First-principles data

| Crystal | System | Theory | Remark | Segregation energy relative to the slab center (negative = favorable) [eV per Ti] |
|---|---|---|---|---|
| free-standing (001) slab of polar orthorhombic (Pca21) Hf₀.₅Zr₀.₅O₂ with 6 cation layers | polar axis c, Hf and Zr in alternate planes, 1×2 cell, with 2 × (OH⁻ added on the positive face and H⁺ added on the negative face), doped with 1 Ti for Hf per 53 Å² cell, dopants in the outermost cation layer at the polarization's positive face | r2SCAN on r2SCAN+rVV10 geometries | the same calculation in r2SCAN+rVV10 missed its lab check | -0.893 |